Computed values

r²SCAN+D3(BJ) gives P substituting for Se (site 2 of 3) in Ta2PdSe6 in C2/m (on 1 of 18 sublattice sites) a density of states within about 0.4 eV of the Fermi level of 0.217 states/eV per atom.

DFT-LDA predicts that the (001) face of ZnO in Pnma (7.8 Å thick film) (remark: doubtful: it includes the strain energy of another functional's geometry) has a surface energy of 0.71 J/m².

r²SCAN+rVV10 predicts that a neutral C monovacancy (site 2 of 3) in Ti6C5F in C2/m (simulation box of 36 atoms) has a density of states within about 0.4 eV of the Fermi level of 0.337 states/eV per atom.

DD-r²SCANH gives SrCaPd2O6 in Amm2 a calculated band gap of 1.81 eV.

r²SCAN+rVV10 predicts that RhMnSe4 in P-1 has a density of states within about 0.4 eV of the Fermi level of 0.449 states/eV per atom, a spin polarisation near the Fermi level of 10.34 % and a largest spin moment on one atom of 3.273 μB.

r²SCAN+rVV10 gives Cd substituting for Cr in MgMnCr4Se8 in I-4m2 (on 1 of 8 sublattice sites) a net spin moment of the cell of 30 μB and a largest spin moment on one atom of 4.307 μB.

r2SCAN meta-GGA gives BaRuIn3 in R-3m a lattice constant a of 7.334 Å and a lattice constant c of 8.981 Å.

AM05 predicts that a film, in (100) orientation, of Sr4Sb2N (about 10 Å thick, orientation given in the ordered crystal's axes, with bismuth in place of the outermost antimony) (remark: doubtful) has a work function of 2.91 eV.

AM05 predicts that Rh2AgSn2 in P4/mbm has a density of states within about 0.2 eV of the Fermi level of 0.384 states/eV per atom.

optB86b-vdW predicts that a neutral Sb vacancy (site 2 of 6) in In3Ga4AsSb6 in P1 (28-atom cell, from the pure elements) (remark: doubtful: it includes the strain energy of another functional's geometry) has a defect formation energy of 1.78 eV.

rVV10 predicts that Li substituting for S (site 1 of 3) in ZrS3 in P21/m (1 in 24) has a calculated widest gap near the Fermi level of 0.786 eV and a calculated gap between filled and empty levels of 0.000 eV. Measurements on undoped ZrS3 (monoclinic, P21/m) find an optical gap of 2.17 eV (single crystal, optical transmission).

mBEEF gives Sr5InGa5 in P-6m2 a density of states within about 0.4 eV of the Fermi level of 0.518 states/eV per atom.

HSE06 hybrid DFT predicts that ordered Al1.25Ga0.75GeO5 in P1 (remark: doubtful: it includes the strain energy of another functional's geometry) has an energy of mixing from Ga2GeO5 and Al2GeO5 in the Pnnm structure of 2.695 meV/atom.

TASK gives Sb substituting for P in a sheet of AgP2VS6 (1 in 4) (remark: not the ground state; doubtful) an ionization potential of 6.15 eV.

rVV10 gives Si substituting for As in AsP in P21/m (1 in 16) a substitution energy of 0.38 eV.

DFT-LDA gives the (100) face of ordered ZnSe0.4Te0.6 in Imm2 (8.3 Å thick film) an electron affinity of 3.62 eV.